Calculated properties

Calculations on 2 H added to a regular C-C bond near the interface of SiO2 on polar-face 4H-SiC (model 4) (1.1 Å deep in 4H-SiC, interface 1, Si-face (0001) 4H-SiC/SiO2) with TASK (remark: one site in one model; one charge is only metastable; the same calculation in HSE06 missed its lab check) yield a Fermi level above the 4H-SiC VBM at which charge states +1 and 0 have equal formation energy of -0.64 eV, a Fermi level above the 4H-SiC VBM at which charge states 0 and -1 have equal formation energy of 4.10 eV and a Fermi level above the 4H-SiC VBM at which charge states 0 and -2 have equal formation energy of 3.15 eV.